Calculated properties

When fcc Cu (110)/orthorhombic Sr2Nb2O7 (010) is calculated with r2SCAN+rVV10 with HSE06 band edges (remark: this method failed a lab check: a barrier's change between two metals on one substrate), the n-type Schottky barrier is 0.121 eV and the p-type Schottky barrier is 3.93 eV.
We ran r2SCAN+rVV10 on the tetragonal CuGaS2 (101)/trigonal Si3N4 (10-10) interface and found that its work of interfacial separation is 1.40 J m⁻², its shortest interatomic distance across the interface is 1.89 angstrom and its interface dipole (ID) is -0.407 eV.
When a GaGeTe/GaS van der Waals heterostructure is calculated with r2SCAN+rVV10 with HSE06 band edges, the conduction-band edge of GaGeTe above that of GaS is -0.196 eV.
We ran r2SCAN+rVV10 on Pnma Ca3AsN(001) on P42/mnm SnO2(110), fit 2 and found that its work of interfacial separation is 1.56 J m⁻², its shortest interatomic distance across the interface is 2.26 angstrom and its interface dipole (ID) is -3.65 eV.
When the rhombohedral B13C2 (01-12)/orthorhombic Ag2O3 (010) interface is calculated with r2SCAN+rVV10 (remark: this method failed a lab check: work of separation), the work of interfacial separation is 8.52 J m⁻².
We ran r2SCAN+rVV10 on the cubic PbSe (110)/monoclinic ZrS3 (001) interface and found that its work of interfacial separation is 0.300 J m⁻², its shortest interatomic distance across the interface is 3.35 angstrom and its interface dipole (ID) is -0.0990 eV.
We ran r2SCAN+rVV10 with HSE06 band edges on the orthorhombic AlO2H (100)/tetragonal SnO2 (110) heterojunction and found that its valence-band edge of AlO2H above that of SnO2 is -0.136 eV and its conduction-band edge of AlO2H above that of SnO2 is 4.86 eV.
We ran r2SCAN+rVV10 on the β-BaCu4S3 (011)/cubic Ge (110) interface and found that its work of interfacial separation is 1.17 J m⁻², its shortest interatomic distance across the interface is 2.28 angstrom and its interface dipole (ID) is -0.772 eV.
We ran r2SCAN with hybrid band edges on the Al0.9Pr0.1O0.91N0.39/GaN insulator-semiconductor interface (remark: a learned potential made the glass; 4f levels left out) and found that its valence-band edge of GaN above that of Al0.9Pr0.1O0.91N0.39 is -0.131 eV.
We ran r2SCAN+rVV10 on the trigonal MgAl2C2 (10-11)/hexagonal CdS (10-10) interface and found that its work of interfacial separation is 0.746 J m⁻², its shortest interatomic distance across the interface is 2.34 angstrom and its interface dipole (ID) is -1.15 eV.
When the δ-NbN (100)/monoclinic Cu2GeSe3 (010) interface is calculated with r2SCAN+rVV10, the shortest interatomic distance across the interface is 2.66 angstrom and the interface dipole (ID) is -1.85 eV.
When the tetragonal ZnGa2Se4 (100)/cubic Si (100) interface is calculated with r2SCAN+rVV10, the work of interfacial separation is 1.33 J m⁻², the shortest interatomic distance across the interface is 2.27 angstrom and the interface dipole (ID) is 0.926 eV.
We ran r2SCAN+rVV10 with HSE06 band edges on the cubic CaO (100)/rhombohedral AlF3 (01-12) heterojunction and found that its valence-band edge of CaO above that of AlF3 is 8.18 eV and its conduction-band edge of CaO above that of AlF3 is 2.75 eV.
We ran r2SCAN+rVV10 on the orthorhombic BaCO3 (100)/antifluorite Na2O (111) interface and found that its work of interfacial separation is 0.340 J m⁻², its shortest interatomic distance across the interface is 2.32 angstrom and its interface dipole (ID) is 0.429 eV.
When Pna21 MgGeN2(100) on P-3m1 ZrSe2(0001) is calculated with r2SCAN+rVV10, the work of interfacial separation is 0.502 J m⁻², the shortest interatomic distance across the interface is 2.09 angstrom and the interface dipole (ID) is -0.608 eV.
When the interface between CrTi and SiO2 is calculated with r²SCAN (remark: a learned potential made the glass), the gate electrode EWF is 3.71 eV, the vacuum work function of the separated metal slab is 3.40 eV and the unrelaxed work of separation is 2.87 J m⁻².
When P4/mmm MnGa(110) on Fm-3m CaO(100) is calculated with r2SCAN+rVV10 (remark: this method failed a lab check: work of separation), the work of interfacial separation is 0.525 J m⁻².
When Cmc21 BaZnF4(110) on P31c Si3N4(10-10) is calculated with r2SCAN+rVV10 with HSE06 band edges, the valence-band edge of BaZnF4 above that of Si3N4 is -3.72 eV and the conduction-band edge of BaZnF4 above that of Si3N4 is -2.70 eV.
We ran r2SCAN+rVV10 with HSE06 band edges on the orthorhombic Bi2TeO6 (010)/trigonal Si3N4 (10-10) heterojunction and found that its valence-band edge of Bi2TeO6 above that of Si3N4 is -0.990 eV and its conduction-band edge of Bi2TeO6 above that of Si3N4 is -4.17 eV.
When the tetragonal WB (001)/orthorhombic NiSi (111) interface is calculated with r2SCAN+rVV10, the shortest interatomic distance across the interface is 1.93 angstrom.
We ran r2SCAN+rVV10 on the monoclinic Nb2O5 (111)/monoclinic SrGeO3 (10-1) interface and found that its work of interfacial separation is 1.07 J m⁻², its shortest interatomic distance across the interface is 1.93 angstrom and its interface dipole (ID) is 0.834 eV.
We ran r2SCAN+rVV10 on Fm-3m Pd(111) on P63/mmc GaS(0001) and found that its shortest interatomic distance across the interface is 2.35 angstrom and its interface dipole (ID) is 0.692 eV.
We ran r2SCAN+rVV10 on the cubic TiN (100)/orthorhombic GaO2H (100) interface (remark: this method failed a lab check: work of separation) and found that its work of interfacial separation is 0.958 J m⁻².
We ran r2SCAN+rVV10 with HSE06 band edges on F-43m AlSb(100) on P42/mnm FeGa3(001) and found that its valence-band edge of AlSb above that of FeGa3 is 0.260 eV and its conduction-band edge of AlSb above that of FeGa3 is 0.893 eV.
When R-3m CdCN2(01-12) on Pm-3m RbHgF3(110) is calculated with r2SCAN+rVV10, the work of interfacial separation is 0.841 J m⁻², the shortest interatomic distance across the interface is 2.09 angstrom and the interface dipole (ID) is -0.242 eV.
We ran r2SCAN+rVV10 on the fcc Au (111)/cubic SrN2O6 (111) interface and found that its shortest interatomic distance across the interface is 2.60 angstrom and its interface dipole (ID) is 0.308 eV.
We ran r2SCAN+rVV10 on the orthorhombic FeAl3Si2 (100)/bcc W (110) interface and found that its work of interfacial separation is 3.95 J m⁻², its shortest interatomic distance across the interface is 2.42 angstrom and its work function difference (FeAl3Si2 minus W) is -0.352 eV.
We ran r2SCAN+rVV10 on the rock-salt NdTe (100)/cubic AlAs (100) interface (remark: this method failed a lab check: work of separation) and found that its work of interfacial separation is 1.07 J m⁻².
We ran r2SCAN+rVV10 on the WC-type MoP (10-10)/hexagonal VP (10-10) interface and found that its work of interfacial separation is 2.74 J m⁻², its shortest interatomic distance across the interface is 2.45 angstrom and its work function difference (MoP minus VP) is 0.465 eV.
We ran r2SCAN+rVV10 with HSE06 band edges on Im-3m K(110) on Fd-3m Si(110) (remark: this method failed a lab check: a barrier's change between two metals on one substrate) and found that its n-type Schottky barrier is 0.789 eV and its p-type Schottky barrier is 0.327 eV. Experimentally, K on Si has a Schottky barrier for electrons of 0.73 eV ((111) face, 80 K, n-type Si, polycrystalline metal, UHV cleaved, C-V).
We ran r2SCAN+rVV10 on I4/mcm RbN3(100) on C2/c BiVO4(110) and found that its work of interfacial separation is 0.560 J m⁻², its shortest interatomic distance across the interface is 2.57 angstrom and its interface dipole (ID) is -0.298 eV.
We ran r2SCAN+rVV10 on P63/m Ti3Se4(10-10) on Cm ScAl3N4(010) [wurtzite (11-20)] (remark: this method failed a lab check: work of separation) and found that its work of interfacial separation is 1.30 J m⁻².